SnGe3 (P-6m2) (+2% biaxial strain in the (0001) plane) was studied in DFT (r2SCAN), where its strain normal to the (0001) plane equals -0.730 %.
Within DFT (r2SCAN), TiWVC2 (R3m) ((0001)-plane biaxial strain: +3.6%) is found to have a strain normal to the (0001) plane of -2.207 %.
AlBN2 (P3m1) (+2% biaxial strain in the (0001) plane) was studied in DFT (PBEsol), where its strain normal to the (0001) plane equals -0.736 %.
Within DFT (PBE), Mo2ZrN3 (P-3m1) (-2% biaxial strain in the (0001) plane) is found to have a strain normal to the (0001) plane of 1.424 %.
Within DFT (PBE), zeta′-Au5Sn ((0001)-plane biaxial strain: -0.75%) is found to have a strain normal to the (0001) plane of 0.888 %.
Within DFT-LDA, AlB2N3 (P6_3mc) ((0001)-plane biaxial strain: -0.5%) is found to have a strain normal to the (0001) plane of 0.124 %.
WC (R3m) ((0001)-plane biaxial strain: -1.2%) was studied in rev-vdW-DF2, where its strain normal to the (0001) plane equals 0.860 %.
α-quartz SiO2 (P3_121) ((0001)-plane biaxial strain: +2%) was studied in DFT (PBE), where its strain normal to the (0001) plane equals -0.418 %.